Task: estimate the PBEsol ΔSCF on r2SCAN+rVV10 geometries result for a surface Hf atom (bonded to 4 O, and to N of the adsorbate; 0.7 Å below the adsorbate-free surface's top heavy atom) beside intact adsorbed SiMe2(NMe2)2 on clean (001) face of HfO2 in the monoclinic phase (adsorbed at an areal density of 0.95/nm²) (remark: its lab check passed, but had no case like this; the surface is metastable, as it has a lower form; its calibration, in a metal, may not carry over; a bond of the surface opens; less sure for a transition metal in a compound).
Answer: E_B(Hf 4f7/2) (adsorbate-free surface E_vac = 0, calibrated to one experimental line) 21.90 eV

Q: What does r2SCAN meta-GGA give for Be on Ga's site next to S on N's site in wurtzite GaN in P63mc (charge 0)?
A: The N Bader charge (one atom, 4.3 Å from the defect center) is -1.61 e.